According to HSE06 + Boltzmann transport with a constant mean free path, Ti5Ge3 [P6_3/mcm, No. 193] (r2SCAN-relaxed structure) (remark: not checked against measurements) has a transverse orbital magnetoresistance Δρ/ρ at Bλ = 100 T nm (averaged over three axes) of 1.4 %, a transverse orbital magnetoresistance Δρ/ρ at Bλ = 1000 T nm (averaged over three axes) of 35 %, a longitudinal orbital magnetoresistance Δρ/ρ at Bℓ = 100 T nm, averaged over three axes of 0.51 % and a longitudinal orbital magnetoresistance Δρ/ρ at Bℓ = 1000 T nm, averaged over three axes of 12 %.